First-principles data

CsNbP2O8 (C2/m), Cl substituting for O (site 3 of 3), 1 in 24
functional: HSE
lattice parameter along the a axis: 8.842 Å
unit-cell edge length b: 5.325 Å
cell length c: 9.230 Å
average distance from the impurity site to its closest neighbour: 2.103 Å
per-atom volume change ΔV/V_0: 3.799 %

LaRu2Ge2(100) surface (I4/mmm, No. 139), 4.3 Å film
functional: GGA-PBEsol
surface formation energy: 1.8 J m⁻²

Ca2LaGaN (Cmmm, No. 65)
functional: r²SCAN
volume: 24 Å³/atom

Ag3MnF7(010) surface (Cm, No. 8), 3.5 Å film
functional: HSE03
net spin moment: 0.3 μB per atom